compound & symmetry & method & result \\
\hline
tetragonal Al$_{3}$As$_{2}$Sb & I-4m2 & DFT (PBEsol) & D$_{calc}$ 3.911 g/cc; mean nearest-neighbour (NN) spacing 2.509 angstrom; a 4.137 angstrom; length of lattice vector c 17.49 angstrom; mean bond length between the Al site and its 4 nearest neighbours 2.532 angstrom \\
trigonal Co$_{3}$Cu$_{2}$ & P3m1 & DFT (PBEsol) & theoretical band gap E$_{g}$ 0.0 eV \\